First-principles data

According to r²SCAN+rVV10, Mo(CO)6 adsorbed on a full inhibitor layer of octylphosphonic acid (bound by OctPO3H2 → PC8H18O3* + ½ H2; 5.0 per nm²), less one molecule per cell, on bare TiN(100) (1.78 nm² cell) has a shortest O–H distance between the molecule and an inhibitor (O in the molecule, H in the inhibitor) of 2.61 Å, a vertical distance of the precursor's Mo above the undisturbed layer's highest heavy atom of 1.9 Å and a Bader net charge of the adsorbate of -0.03 e.